Simulation summary

1. ScHfNi2 (Amm2): DFT (r2SCAN) colour CIELAB (L*) 78, colour CIELAB (a*) 0.00, colour CIELAB (b*) 3, colour CIELAB (C*) 3
2. InGaWO6 (P-31c): DFT (r2SCAN) electrons per atom (filled shells, Ga 4p) 0.7, band centre from the valence band top (filled shells, Ga 4p) -3.64 eV, electrons per atom (filled shells, W 5d) 3.0, band centre from the valence band top (filled shells, W 5d) -4.11 eV, electrons per atom (filled shells, O 2p) 4.9, band centre from the valence band top (filled shells, O 2p) -2.22 eV
3. Ag2Mg2Sn (P4/mbm, #127): DFT (r2SCAN) states at the Fermi level 0.31 per eV per atom
4. LaMgSn (P6_3/mmc, #194): DFT (r2SCAN) mean Bader charge (La) 1.29 e, mean Bader charge (Mg) 1.03 e, mean Bader charge (Sn) -2.32 e